hexagonal La2O3 (P-3m1), Cr on La's site, charge 0, spin 3/2, about Cs symmetry, nucleus: La with 7 O at 2.34 to 2.74 Å, 3.38 Å from the atom with the most spin, mean of 3 alike
functional: HSE06 hybrid DFT
∫(ρ↑ − ρ↓) dV over the atom's Voronoi cell: 0.002 electrons
f-electron spin density integrated over the atomic PAW sphere: 0.001 electrons